DFT results

ordered SbSeBr0.25Cl0.75 (P3m1) (-3.6% [1-100] uniaxial strain) was studied in r2SCAN+D4, where its computed direct gap Eg,dir equals 1.205 eV.
Within r²SCAN, tin(IV) sulfide (Fd-3m) ([001]–[110] shear strain: +5.4%) is found to have a computed direct gap Eg,dir of 1.361 eV. Measurements on unstrained SnS2 (CdI2 type (C6), P-3m1) find a smallest direct gap of 2.88 eV (direct transition, optical absorption).
tungstic oxide (P-421m) (-1.5% (100) biaxial strain) was studied in r²SCAN (remark: doubtful: the cells may differ in a second way, such as a distortion that only some of them made, so their differences needn't come from the stated change), where its computed direct gap Eg,dir equals 1.997 eV. As measured, unstrained WO3 (P21/c) has a smallest direct gap of 3.5 eV (direct optical gap, photoelectrochemical).
LuCuS2 (P3m1) was studied in HSE, where its computed direct gap Eg,dir equals 3.124 eV.
Within GGA-PBEsol, InBN2 (P-4m2) (-0.75% biaxial strain in the (110) plane) is found to have a computed direct gap Eg,dir of 0.792 eV.
Ti4Pt4In2BiSb (I-4) was studied in HSE, where its computed direct gap Eg,dir equals 1.222 eV.
Ba3NF3 (Pm-3m) was studied in vdW-DF3-opt2, where its computed direct gap Eg,dir equals 0.531 eV.
Within HSE06+D3(BJ), ordered Hf0.2Ti0.8S0.6Se1.4 (P3m1) (at the lattice parameters of HfSn4S3Se7) is found to have a computed direct gap Eg,dir of 0.808 eV.